Ba1 La2 O5 Zn1 [I4/mcm] | r2SCAN | elastic shear modulus 59 GPa | Young's modulus of elasticity 152 GPa
Zr2Se2S [C2/m] | r²SCAN+rVV10, with independent particles | k_film(365 nm) 0.90 | n (film, λ = 365 nm) 2.41
Sn5SbTe4 [I4/mmm], (114) surface | r2SCAN | surface energy γ 0.24 J/m^2
(010) B1 Gd1 surface [Cmcm] | r2SCAN | electron work function 3.71 eV
B4 Sc1 Ta1 [Immm] | Eliashberg theory (on r²SCAN's linear response, with PBEsol's spin-orbit correction) | Sommerfeld constant from r2SCAN with any spin-orbit coupling correction included 1.94 mJ/(mol K²) | anisotropic Eliashberg Tc with the r2SCAN functional (incl. SOC correction, if any) 0.0 K | λe-ph 0.17 | Tc (iso. Eliashberg, r2SCAN, incl. any SOC correction) 0.0 K | λep⟨(ħω)²⟩ in r²SCAN, including any correction for spin–orbit coupling 550 meV² | ω_log 39.7 meV
NaLaMgWO6 [C2/m] | HSE06 | ΔEf -2.72 eV atom⁻¹
HfGeO4 [I41/a] | Boltzmann equation in r²SCAN | Wigner coherence term as a fraction of the total lattice thermal conductivity at room temperature (r2SCAN, Boltzmann transport) 3.00 % | κL anisotropy (max/min) at room temperature from the r²SCAN phonon BTE 1.42 | minimum principal component of κph(300 K) from the BTE at the r²SCAN level 9.71 W m⁻¹ K⁻¹ | average phonon linewidth-to-frequency ratio at room temperature from the Boltzmann transport equation with r2SCAN 1.08 % | isotropic average of the lattice thermal conductivity at room temperature at the r2SCAN level 12.4 W m⁻¹ K⁻¹
(001) In2 O2 Sc5 surface [Imma] | r2SCAN | surface energy γ 1.09 J/m^2